DFT results

r2SCAN+rVV10 gives imidazole adsorbed on α-cristobalite SiO2(101) with 4.9 single silanols per nm² (0.61 intact molecules per nm²) a Bader charge on the adsorbate (net, positive for electron loss) of 0.08 e and an adsorption-induced change in vacuum level, ΔE_vac of -0.16 eV.

a collision-limit estimate on PBE0-D3(BJ) predicts that the gas-phase reaction SiBr(NMe2)3 → Si(NMe2)3 + Br (remark: not checked against measurements) has an upper limit of log10 k∞ (k∞ in s⁻¹) at 200 °C of -28.8, an upper limit of log10 k∞ (k∞ in s⁻¹) at 300 °C of -20.9 and an upper limit of log10 k∞ (k∞ in s⁻¹) at 400 °C of -15.3.

TASK on r2SCAN+rVV10 geometries predicts that 2H-WSe2 (P63/mmc) with Nb on 4.17% of the W sites (6.7×10²⁰ cm⁻³) (bulk layered crystal, periodic array of neutral dopants, at the undoped r2SCAN+rVV10 lattice, no spin-orbit coupling) (remark: not checked against measurements) has a distance of the Fermi level below the top of the valence band when as many holes are added to the undoped host's rigid bands of 0.300 eV and a N(EF) of the undoped host with rigid bands at the same hole concentration of 5.4e+21 per eV per cm³.

PBEsol on rescaled r2SCAN geometries gives interstitial He in Ir in Fm-3m (another low site, He next to 3 Ir, 1.62 Å from the nearest ideal Ir site) (remark: not checked against measurements) an energy relative to the most stable r2SCAN site (He with 4 Ir neighbors) excluding zero-point energy of 0.02 eV.

r2SCAN gives an In atom (bonded to 5 O; 3.78 Å from the defect) at an O vacancy holding one H (charge -1; as H on metal; the missing O was bonded to 1 In, 1 Ga and 1 Zn; nearest metals In at 1.5 Å, Ga at 1.6 Å, Ga at 2.6 Å, Ga at 3.5 Å and Ga at 3.6 Å) in InGaZnO4 with an amorphous structure (remark: not checked against measurements; a learned potential made the glass; the structure isn't a minimum in HSE06; metals trap two of the electrons, and in HSE06 such forms are almost never as stable as charge +1; without the cell's charged background, about 0.2 eV higher per unit of positive charge; with the core hole its sign may differ) a ΔEB(In 1s, initial state) with respect to the pristine-film In average of 0.27 eV and an initial-state contribution to the In 1s binding energy shift, referenced to the same atom with no defect present of -0.45 eV.

PBEsol predicts that B2 CuPd (remark: not checked against measurements) has a total Fermi surface area, summed over both spins of 35.4 Å⁻², a mean Fermi velocity vF of 6.39 ×10⁵ m/s and a g(EF), electronic density of states per atom at the Fermi level of 0.803 states/(eV atom).

HSE06 predicts that B_i in beta-silicon nitride in P63/m has a minimum B–N interatomic distance in charge state +3 of 1.44 Å, a minimum B–N interatomic distance in charge state +2 of 1.51 Å and a minimum B–N interatomic distance in charge state -3 of 1.64 Å.

B2GP-PLYP-D3(BJ)//ωB97X-D3(BJ) predicts that the ionizing collision of an electron with a free BOF2 molecule producing BF2 + O⁺ + 2e (remark: not checked against measurements) has a thermodynamic threshold (T = 0 K) of 19.26 eV.